Calculated properties

aqueous [Si(C3H3O4)(OH)3], tetrahedral, singlet, ligand bound by 1 carboxyl O, protonated at carboxyl O; ligand, in any protonation state: malonate | ωB97M-V/SMD//B3LYP-D4 with no outer waters | intrinsic atomic orbital charge on Si: 1.97 e | intrinsic atomic orbital charge on the malonate ligand: -0.55 e | mean intrinsic atomic orbital charge per hydroxide ligand: -0.47 e | intrinsic atomic orbital charge on the most positive H: 0.434 e
aqueous-phase [Si(C₆H₅O₃)(OH)₄]−, trigonal bipyramidal, singlet, ligand bound by 1 phenolic O; ligand, in any protonation state: maltolate | ωB97M-V/SMD//B3LYP-D4 with no outer waters | intrinsic atomic orbital charge on Si: 1.85 e | intrinsic atomic orbital charge on the maltolate ligand: -0.59 e | mean intrinsic atomic orbital charge per hydroxide ligand: -0.57 e | intrinsic atomic orbital charge on the most positive H: 0.398 e
[SiO(C₆H₄O₂)(OH)₂]²⁻ dianion in the aqueous phase, tetrahedral, singlet, ligand bound by 1 phenolic O; ligand, in any protonation state: catecholate | ωB97M-V/SMD//B3LYP-D4 with no outer waters | intrinsic atomic orbital charge on Si: 1.85 e | intrinsic atomic orbital charge on the catecholate ligand: -1.43 e | intrinsic atomic orbital charge on the oxo ligand: -1.24 e | mean intrinsic atomic orbital charge per hydroxide ligand: -0.59 e | intrinsic atomic orbital charge on the most positive H: 0.406 e
[Si(C₂H₃O₂)₂(OH)₄]²⁻ dianion in the aqueous phase, octahedral, singlet, ligand bound by 2 carboxyl O; ligand, in any protonation state: acetate | ωB97M-V/SMD//B3LYP-D4 with no outer waters | intrinsic atomic orbital charge on Si: 1.80 e | mean intrinsic atomic orbital charge per acetate ligand: -0.68 e | mean intrinsic atomic orbital charge per hydroxide ligand: -0.61 e | intrinsic atomic orbital charge on the most positive H: 0.376 e